With r2SCAN+rVV10, we obtain for rhombohedral antimony triselenide a crystal density of 5.86 g/cm^3, an energy above the convex hull of competing phases of 16 meV atom⁻¹ and a cohesive energy of 2.99 eV/atom. As measured, Sb2Se3 (Pnma) has a cohesive energy of 2.82 eV per atom (heats of formation). As measured, Sb2Se3 (orthorhombic, Pnma) has a density of 5.89 g/cm³ (single crystal, 293 K).

With DFT-PBEsol, we obtain for TiVB2 (space group Pmma) a crystal density of 5.22 g/cm^3, an energy above the convex hull of competing phases of 22 meV atom⁻¹ and a DOS at the Fermi level of 0.51 per eV per atom.

With DFT (r2SCAN), we obtain for ordered Ba0.5Ca0.5O2 (space group P-1) a crystal density of 4.43 g/cm^3, an energy above the convex hull of competing phases of 72 meV atom⁻¹ and a cohesive energy of 4.63 eV/atom.

With DFT (r2SCAN), we obtain for LaAlO3 (space group Imma) a crystal density of 6.51 g/cm^3, an energy above the convex hull of competing phases of -69 meV atom⁻¹ and a cohesive energy of 6.83 eV/atom. Experimentally, LaAlO3 (rhombohedral perovskite, R-3c) has a density of 6.51 g/cm³.

With DFT-PBEsol, we obtain for tetragonal CrB (space group I41/amd) a crystal density of 6.42 g/cm^3, an energy above the convex hull of competing phases of -67 meV atom⁻¹ and a DOS at the Fermi level of 0.50 per eV per atom. Measurements on it find a density of 6200 kg/m³ (tetragonal).

With DFT (r2SCAN), we obtain for NiMn3Sb4 (space group P63/mmc) a crystal density of 7.32 g/cm^3, a cohesive energy of 3.25 eV/atom and a DOS at the Fermi level of 0.573 per eV per atom.

With DFT (r2SCAN), we obtain for Rb4Zn6Ga4SnSb12 (space group I-43m) a crystal density of 5.59 g/cm^3 and a cohesive energy of 2.43 eV/atom.

With DFT (r2SCAN), we obtain for PdLi4GeTe (space group R3m) a crystal density of 4.34 g/cm^3, an energy above the convex hull of competing phases of 148 meV atom⁻¹, a cohesive energy of 3.04 eV/atom and a DOS at the Fermi level of 0.38 per eV per atom.

With DFT (r2SCAN), we obtain for Zn4Cu9Ca (space group I4/mcm) a crystal density of 7.43 g/cm^3, an energy above the convex hull of competing phases of 14 meV atom⁻¹, a cohesive energy of 3.19 eV/atom and a DOS at the Fermi level of 0.33 per eV per atom.

With r2SCAN+rVV10, we obtain for Si4B30As4P (space group P-1) a crystal density of 3.15 g/cm^3, an energy above the convex hull of competing phases of 18 meV atom⁻¹ and a cohesive energy of 5.94 eV/atom.

Calculations on Ti2RuO6 (space group P42/mnm) with r2SCAN+U yield a crystal density of 5.11 g/cm^3 and an energy above the convex hull of competing phases of 39 meV atom⁻¹.

With DFT (r2SCAN), we obtain for PaAlBa2O6 (space group Fm-3m) a crystal density of 7.37 g/cm^3, an energy above the convex hull of competing phases of 12 meV atom⁻¹ and a cohesive energy of 6.59 eV/atom.

Calculations on Co3Te4I2 (space group P-3m1) with r2SCAN+D4 yield a crystal density of 7.13 g/cm^3, an energy above the convex hull of competing phases of 98 meV atom⁻¹ and a DOS at the Fermi level of 0.36 per eV per atom.

With DFT (r2SCAN), we obtain for WRe6Ir (space group P-6m2) a crystal density of 21.01 g/cm^3, an energy above the convex hull of competing phases of 98 meV atom⁻¹, a cohesive energy of 7.57 eV/atom and a DOS at the Fermi level of 0.73 per eV per atom.

Calculations on CsAsP2O7 (space group C2) with DFT (r2SCAN) yield a crystal density of 3.34 g/cm^3, an energy above the convex hull of competing phases of 39 meV atom⁻¹ and a cohesive energy of 4.84 eV/atom.

With DFT (r2SCAN), we obtain for ordered LiZnIn0.5Ga0.5P2 (space group Pmm2) a crystal density of 4.07 g/cm^3, an energy above the convex hull of competing phases of 36 meV atom⁻¹ and a cohesive energy of 3.03 eV/atom.

With DFT-PBEsol, we obtain for IrInS3 (space group I41/amd) a crystal density of 6.47 g/cm^3 and an energy above the convex hull of competing phases of 22 meV atom⁻¹.

Calculations on V3Nb6O11 (space group P-3m1) with r2SCAN+U yield a crystal density of 6.20 g/cm^3, an energy above the convex hull of competing phases of 42 meV atom⁻¹ and a DOS at the Fermi level of 0.09 per eV per atom.

With r2SCAN+U, we obtain for Ti6TaV3O22 (space group P1) a crystal density of 4.78 g/cm^3 and an energy above the convex hull of competing phases of 43 meV atom⁻¹.

With DFT (r2SCAN), we obtain for TiZnCuO4 (space group Imma) a crystal density of 5.32 g/cm^3, an energy above the convex hull of competing phases of 41 meV atom⁻¹ and a cohesive energy of 5.14 eV/atom.

With DFT (r2SCAN), we obtain for CrTiHfC3 (space group P-6m2) a crystal density of 8.48 g/cm^3, a cohesive energy of 6.82 eV/atom and a DOS at the Fermi level of 0.221 per eV per atom.

Calculations on 1T-PtS2 (space group P-3m1) with optB86b-vdW yield a crystal density of 7.86 g/cm^3 and an energy above the convex hull of competing phases of -103 meV atom⁻¹. Measurements on it find a density of 7.66 g/cm³ (298 K).

With DFT (r2SCAN), we obtain for MgSrLiNaF6 (space group Pc) a crystal density of 3.64 g/cm^3 and a cohesive energy of 4.78 eV/atom.

With DFT (r2SCAN), we obtain for ZnYSi (space group P-6m2) a crystal density of 5.15 g/cm^3, an energy above the convex hull of competing phases of -44 meV atom⁻¹, a cohesive energy of 4.14 eV/atom and a DOS at the Fermi level of 0.39 per eV per atom.

Calculations on Mg31ZnO32 (space group P4/mmm) with DFT (r2SCAN) yield a crystal density of 3.71 g/cm^3, an energy above the convex hull of competing phases of 3 meV atom⁻¹ and a cohesive energy of 5.20 eV/atom.

With DFT (r2SCAN), we obtain for W6MgO12 (space group R3) a crystal density of 8.98 g/cm^3 and a cohesive energy of 6.55 eV/atom.

Calculations on Fe3Co3Ni2 (space group Pmmm) with DFT (r2SCAN) yield a crystal density of 8.52 g/cm^3, an energy above the convex hull of competing phases of 108 meV atom⁻¹, a cohesive energy of 4.75 eV/atom and a DOS at the Fermi level of 0.68 per eV per atom.

Calculations on V3Bi5O15 (space group P1) with r2SCAN+U yield a crystal density of 7.42 g/cm^3 and an energy above the convex hull of competing phases of 13 meV atom⁻¹.

With rev-vdW-DF2, we obtain for SiCF8 (space group P-43m) a crystal density of 1.97 g/cm^3 and an energy above the convex hull of competing phases of 11 meV atom⁻¹.

Calculations on Mg2Lu3N4 (space group R-3m) with DFT-PBEsol yield a crystal density of 9.20 g/cm^3, an energy above the convex hull of competing phases of 135 meV atom⁻¹ and a DOS at the Fermi level of 0.10 per eV per atom.

With DFT (r2SCAN), we obtain for Al2Si (space group Immm) a crystal density of 3.01 g/cm^3, an energy above the convex hull of competing phases of 199 meV atom⁻¹, a cohesive energy of 3.75 eV/atom and a DOS at the Fermi level of 0.36 per eV per atom.

With r2SCAN+rVV10, we obtain for 2H-tungsten ditelluride a crystal density of 9.46 g/cm^3 and a cohesive energy of 4.55 eV/atom. Experimentally, WTe2 (Pmn21) has a density of 9.43 g/cm³.